golden rule with model ε(q) on k·p from HSE with spin-orbit coupling, exact exchange interpolated by composition predicts that AlIn3Sb4 at −1.3% strain has a log10 of the direct electron Auger coefficient Cn of -28.37 cm⁶/s and a log10 of the direct hole Auger coefficient Cp of -28.49 cm⁶/s. VASP (mBJ) gives +0.45%-strained Ga3InAs4 a log10 of the direct electron Auger coefficient Cn of -29.73 cm⁶/s and a height of the lowest X or L valley of 0.459 eV. VASP (HSE06, coarse mesh) predicts that −2%-strained InAs has a log10 of the direct electron Auger coefficient Cn of -27.59 cm⁶/s, a log10 of the direct hole Auger coefficient Cp of -27.60 cm⁶/s and a height of the lowest X or L valley of 1.08 eV. VASP (mBJ) predicts that AlGaIn2Sb4 has a log10 of the direct electron Auger coefficient Cn of -29.48 cm⁶/s, a log10 of the direct hole Auger coefficient Cp of -29.26 cm⁶/s and a height of the lowest X or L valley of -0.00209 eV.